formula & space group & case & method & remark & result \\
\hline
tetragonal ordered Ga0.5Al0.5P & I-42d & electrons in the conduction band & r²SCAN + SOC & - & thermopower S with 1e+18 carriers/cm³ at 300 K -498 μV K⁻¹; thermopower S with 1e+19 carriers/cm³ at 300 K -302 μV K⁻¹; thermopower S with 1e+20 carriers/cm³ at 300 K -126 μV K⁻¹; thermopower S with 1e+21 carriers/cm³ at 300 K -37 μV K⁻¹ \\
hydrohalite (NaCl·2H2O) & - & electrons in the conduction band & HSE06 + SOC & - & thermopower S with 1e+18 carriers/cm³ at 300 K -398 μV K⁻¹; thermopower S with 1e+19 carriers/cm³ at 300 K -208 μV K⁻¹; thermopower S with 1e+20 carriers/cm³ at 300 K -65 μV K⁻¹ \\
trigonal ordered W0.5Mo0.5Se2 & P-3m1 & hole carriers & HSE06 + SOC & - & thermopower S with 1e+18 carriers/cm³ at 300 K 520 μV K⁻¹; thermopower S with 1e+19 carriers/cm³ at 300 K 321 μV K⁻¹; thermopower S with 1e+20 carriers/cm³ at 300 K 126 μV K⁻¹; thermopower S with 1e+21 carriers/cm³ at 300 K 29 μV K⁻¹ \\
orthorhombic ordered Sn0.5Ge0.5O2 & Cmmm & electrons in the conduction band & r²SCAN + SOC & - & thermopower S with 1e+18 carriers/cm³ at 300 K -304 μV K⁻¹; thermopower S with 1e+19 carriers/cm³ at 300 K -129 μV K⁻¹; thermopower S with 1e+20 carriers/cm³ at 300 K -34 μV K⁻¹ \\
MgZrPt2Sb2 & I-42d & holes & r²SCAN + SOC & The undoped crystal's own electrons and holes change the coefficient by 10 μV/K or more up to 10¹⁹ per cm³ at 600 K and up to 10¹⁹ at 900 K, and the second set's often at heavier doping and lower temperature too. Those values hang on the gap, and on giving electrons and holes the same relaxation time. HSE06 gives these bands a gap of 0.46 eV & thermopower S with 1e+18 carriers/cm³ at 300 K 319 μV K⁻¹; thermopower S with 1e+19 carriers/cm³ at 300 K 162 μV K⁻¹; thermopower S with 1e+20 carriers/cm³ at 300 K 83 μV K⁻¹; thermopower S with 1e+21 carriers/cm³ at 300 K 29 μV K⁻¹ \\
hexagonal KSnAs & P6_3mc & hole carriers & r²SCAN + SOC & The undoped crystal's own electrons and holes change the coefficient by 10 μV/K or more up to 10¹⁸ per cm³ at 900 K, and the second set's often at heavier doping and lower temperature too. Those values hang on the gap, and on giving electrons and holes the same relaxation time. r2SCAN usually makes a gap too narrow. HSE06 gives these bands a gap of 0.87 eV & thermopower S with 1e+18 carriers/cm³ at 300 K 438 μV K⁻¹; thermopower S with 1e+19 carriers/cm³ at 300 K 247 μV K⁻¹; thermopower S with 1e+20 carriers/cm³ at 300 K 95 μV K⁻¹; thermopower S with 1e+21 carriers/cm³ at 300 K 21 μV K⁻¹ \\
orthorhombic SrBi2Ta2O9 (strontium bismuth tantalum oxide) & Aea2 & electrons in the conduction band & r²SCAN + SOC & - & thermopower S with 1e+18 carriers/cm³ at 300 K -470 μV K⁻¹; thermopower S with 1e+19 carriers/cm³ at 300 K -272 μV K⁻¹; thermopower S with 1e+20 carriers/cm³ at 300 K -98 μV K⁻¹; thermopower S with 1e+21 carriers/cm³ at 300 K -32 μV K⁻¹ \\
tetragonal BiMgO2F & P4mm & electrons in the conduction band & r²SCAN + SOC & - & thermopower S with 1e+18 carriers/cm³ at 300 K -413 μV K⁻¹; thermopower S with 1e+19 carriers/cm³ at 300 K -218 μV K⁻¹; thermopower S with 1e+20 carriers/cm³ at 300 K -64 μV K⁻¹ \\